Simulation summary

We ran r2SCAN on F6In3Na [#225] and found that its energy above the convex hull is 56 meV atom⁻¹, its cohesive energy (E_coh) is 3.79 eV/atom and its volumetric mass density is 4.95 g cm⁻³.
When Ge6Y5 [#65] is calculated with r2SCAN, the real dielectric function ε1(633 nm) is 3.0 and the imaginary part of the dielectric constant at a wavelength of 633 nm is 15.
We ran r2SCAN on Au6BaGe4 [#1] and found that its unscreened plasma frequency is 3.37 eV, its root-mean-square Fermi velocity is 5.70 ×10⁵ m/s, its resistivity–mean free path product (ρλ) is 25.9 ×10⁻¹⁶ Ω m², its ωp,min is 3.06 eV, its largest principal value of ωp is 3.72 eV and its resistivity–mean free path product along the best axis is 21.3 ×10⁻¹⁶ Ω m².
We ran r2SCAN on La2PdAl2 [C2/m] and found that its average Bader volume of La is 25.3 Å³, its average Bader volume of Pd is 28.6 Å³ and its average Bader volume of Al is 20.9 Å³.
When Ta3W [P4/mmm] is calculated with r2SCAN, the CIE 1976 lightness is 73, the CIE a* is 1, the color parameter b* is -2 and the CIELAB chroma C* is 2.
When Sc3AlC3 [Pnma] is calculated with r²SCAN shifted to the HSE06 gap, the refractive index for 589 nm light polarised parallel to the a-axis is 4.95, the b-axis refractive index at 589 nm is 3.97 and the refractive index at 589 nm for light polarized along c is 4.16.
We ran r2SCAN on AuLa4Ru2 [#9] and found that its enthalpy of formation is -0.43 eV/atom.
When Bi3Sb [#160] is calculated with r²SCAN+rVV10, the enthalpy of formation is 0.00 eV/atom.
When Cl8H2KRe [#2] is calculated with r²SCAN+rVV10, the 3p orbital population per K atom (occupied states) is 6.0, the DOS-weighted average of E − E_VBM over occupied K 3p states is -12.62 eV, the 5d orbital population per Re atom (occupied states) is 4.8, the DOS-weighted average of E − E_VBM over occupied Re 5d states is -3.77 eV, the 1s orbital population per H atom (occupied states) is 0.4 and the DOS-weighted average of E − E_VBM over occupied H 1s states is -5.99 eV.
We ran r2SCAN on SrAlCmO4 [#107] and found that its absolute local spin moment on curium including SOC is 6.27 Bohr magnetons.
We ran r2SCAN on O3PbS [#11] and found that its energy offset between the first and second valence bands is 0.29 eV.
We ran HSE06 on ordered Ga0.125Al0.875N [#8] and found that its computed Eg (with SOC) is 5.23 eV.